Computed values

perovskite polymorph of KTaO3, (111) film at 0% biaxial strain, space group Pm-3m by HSE06 on r2SCAN+rVV10 geometries (remark: not checked against measurements) → calculated Eg 3.58 eV
zb-Zn0.67Mg0.33O with 8.33% Se on the anion sublattice, fully relaxed Zn32Mg16O44Se4 supercell, one special quasi-random structure by r2SCAN+rVV10 (remark: the same calculation in HSE06 missed its lab check) → calculated Eg (counting any defect levels) 1.15 eV
BaTiO3 perovskite with combined Bi_Ba and K_Ba substitution (1 and 1 per 8 f.u.), lowest-energy configuration found, relaxed to zero stress, space group Cm by DD-PBE0 on r2SCAN+rVV10 geometries (remark: not checked against measurements; functionals give different space groups) → calculated Eg 3.33 eV
Ca-doped tetragonal (P42/nmc) Hf0.25Zr0.75O2 with Ca on 6.25% of cation sites and compensating vacancies on 3.12% of O sites, fully relaxed Zr23Hf7Ca2O62 supercell, one special quasi-random structure by HSE06 on r2SCAN+rVV10 geometries (remark: not checked against measurements; the tetragonal cell is distorted, and is tetragonal only on average) → calculated Eg (counting any defect levels) 5.57 eV
Be-substituted rocksalt CaO (1 Be_Ca per 16-f.u. cell), sp. gr. R3m, zero applied stress by HSE06 on r2SCAN+rVV10 geometries (remark: not checked against measurements) → calculated Eg 5.46 eV
a bilayer of GaSe-type GaInS2 (S-Ga-In-S from the bottom) on ZrS2 in AbC BaaB stacking, sites lettered from the bottom, anions in capitals, strained to a common lattice by rev-vdW-DF2 with spin-orbit coupling (remark: not checked against measurements) → calculated Eg 0.84 eV
perovskite BaZrO3 with 1 Y for Zr and 1 Nb for Zr in 8 formula units, lowest arrangement found, stress-free, space group P4/m by DD-PBE0 on r2SCAN+rVV10 geometries (remark: not checked against measurements) → calculated Eg 4.42 eV
polar o-ZrO2 with 12.5% of the cations replaced by Ti, (111) film, 0% biaxial strain, Zr28Ti4O64 SQS cell, homogeneous polarization switching via Pbcm with O crossing the cation planes by HSE06 on r2SCAN+rVV10 geometries → calculated Eg (at the transition state) 4.63 eV
t-phase Hf0.5Zr0.5O2 (space group P42/nmc) with 3.12 cation% Ge and 3.12 cation% Ce, fully relaxed Hf15Zr15GeCeO64 supercell, one special quasi-random structure by r2SCAN meta-GGA (remark: not checked against measurements) → calculated Eg (counting any defect levels) 2.60 eV
polar orthorhombic (Pca21) ZrO2 with Ga on 6.25% of the cation sites and compensating vacancies on 1.56% of the O sites, (001) film at -3% biaxial strain, one quasi-random Zr30Ga2O63 cell, lowest unconstrained path found for polarization reversal in 32 formula units by HSE06 on r2SCAN+rVV10 geometries → calculated Eg (at the transition state) 5.12 eV
rutile TiO2 with 1 Er for Ti and 1 interstitial H in 16 formula units, lowest arrangement found, stress-free, space group P1 by HSE06 on r2SCAN+rVV10 geometries (remark: not checked against measurements; the rutile cell can't hold a distortion that may lower it; 4f levels left out) → calculated Eg 3.49 eV
Sr5Sn4O13 (#36) by DFT (PBEsol) (remark: this method missed its lab check) → calculated Eg 2.18 eV